Computed values

Crystal	Space group	Case	Functional	Remark	Result
cubic NSc(0 0 1)	-	11.2 Å thick layer	vdW-DF2	-	electron affinity (EA) 3.58 eV
CoFe	-	(11-20) film, about 9 Å thick, with Mo for the outermost Fe	LDA	-	density of states N(E) averaged over approximately EF ± 0.2 eV 1.664 states/eV per atom; spin polarization near EF 1.15 %; maximum local spin moment 1.531 μ_B
SSe3Sn2	P21/m, #11	ultrathin sheet, 1L	PBEsol+D3(BJ)	doubtful	valence band maximum below the vacuum level 6.17 eV
L10 FeNi(1 1 0)	-	5.3 Å thick layer	RPBE	-	work function Φ 4.12 eV
lacunar spinel GaSe8Ta4	-	Nb at the Ta position (Nb_Ta), doped with 6.25% niobium	PBE	doubtful: the cells may differ in a second way, such as a distortion that only some of them made, so their differences needn't come from the stated change	density of states N(E) averaged over approximately EF ± 0.4 eV 0.363 states/eV per atom
Heusler GaLiPd2	Fm-3m, #225	-	PBEsol	-	density of states N(E) averaged over approximately EF ± 0.2 eV 0.439 states/eV per atom; Fermi-surface average of vF 6.309 10⁵ m/s
HfTiN	Cmmm	(010) surface, 3.7 Å film	PBEsol	-	mean distance to the closest neighbouring atom 2.084 angstrom; film thickness t from the outermost nuclear positions 2.847 angstrom; separation of the closest pair of atoms 2.056 angstrom
InSbTe3	-	sheet	PBEsol	doubtful	valence band maximum below the vacuum level 4.84 eV